Calculated properties

Q: What does GGA-PBEsol give for the point defect I_Te in Nb₅Te₄ [I4/m] (1 of 12 replaced) (remark: doubtful: it relaxed to a cell whose proportions differ from the given one's by over 8%)?
A: The substitution energy is 1.04 eV.

Q: What does vdW-DF2 give for Cd substituting for Mo (site 2 of 2) in Zn3Mo2O9 [P21/m] (1 in 4) (remark: doubtful: it includes the strain energy of another functional's geometry)?
A: The substitution energy is 11.42 eV.